Calculated properties

cubic CdO2 in Pa-3, -3.6% biaxial strain in the (110) plane by DFT (PBEsol) -> static k value 10
CaLa3Pd2Zn4 in C2 by HISS -> DOS within ~0.4 eV of EF 0.503 states/eV per atom, E_mix (ref. Ca2PdZn2 and La2PdZn2, both Immm) 5.290 meV/atom
tetragonal ordered InAs0.5Sb0.5 in P4/nmm, No. 129 by HSE06 hybrid DFT (remark: doubtful: it includes the strain energy of another functional's geometry) -> E_form 0.0 eV per atom
trigonal PtHf2Te6 in P-3m1, No. 164 by optB88-vdW (remark: without LO-TO splitting) -> maximum zone-center phonon frequency (no LO-TO splitting) 185 1/cm